DFT results

r2SCAN meta-GGA predicts that Ti2PdGe2 (C2/m) has a second-order elastic constant C46 of 6.5 GPa.